DFT results

Compound & Case & Method & Remark & Result \\
\hline
the gas-phase protolysis WBr5 + H2O2 → W(OOH)Br4 + HBr & - & ωB97M-V//ωB97X-D3(BJ) & - & Eckart tunneling factor at the highest transition state (100 °C) 1.5; Eckart tunneling factor at the highest transition state (200 °C) 1.3; Eckart tunneling factor at the highest transition state (300 °C) 1.2; Eckart tunneling factor at the highest transition state (400 °C) 1.1 \\
short-circuited Ru(0001)/Hf0.5Zr0.5O2(111)/Ru(0001) capacitor with a polar Pca2_1 film & 6 cation planes thick, ordered alloy, hcp Ru strained to fit the film, abrupt single-domain model, polarization counted from cubic fluorite, with Ta in place of the metal of the electrode's first plane at its top interface, at the top electrode & PBEsol with a finer k-mesh on r2SCAN+rVV10 geometries & the same calculation in r2SCAN+rVV10 missed its lab check; an electrode reconstructed; includes any change in the interface's bonding & change in the electron barrier on polarization switching (pointing away from the electrode minus toward it) 0.01 eV \\